Computed values

PbMg2Se3 (P-3m1, #164)
functional: r2SCAN+rVV10
incompressibility: 63 GPa

Li3Al3Te2O12 (R3, #146)
functional: r²SCAN
incompressibility: 162 GPa

ScMnSi (P-62m)
functional: r²SCAN
incompressibility: 97 GPa

LiSc2TaN4 (I4/mmm), no spin
functional: r²SCAN
incompressibility: 217 GPa

TiNbN2 (I41/amd, #141)
functional: r²SCAN
incompressibility: 312 GPa

KNbV2O8 (P-3m1)
functional: r2SCAN+rVV10
incompressibility: 45 GPa

Nb2Ru5SnB2 (P4/mbm, #127)
functional: PBE
incompressibility: 254 GPa

CaCeRhAs2 (P63mc, #186)
functional: r²SCAN
incompressibility: 79 GPa

Ra3Ba5Pb4 (P-3m1)
functional: r2SCAN+rVV10
incompressibility: 22 GPa

Eu6PbSnO2 (P4/mmm, #123)
functional: r²SCAN
incompressibility: 55 GPa

LuCr2Si2 (I4/mmm, #139)
functional: r²SCAN
incompressibility: 105 GPa

Cs2Te (Pnma)
functional: r2SCAN+rVV10
incompressibility: 9 GPa

Gd3Ag2Al7 (R-3m)
functional: r²SCAN
incompressibility: 89 GPa

LuTiBi (I4/mmm, #139)
functional: r²SCAN
incompressibility: 69 GPa

FeNiAs (P-62m, #189)
functional: r²SCAN
incompressibility: 145 GPa

WMoRe2B2 (Fmm2)
functional: r²SCAN
incompressibility: 364 GPa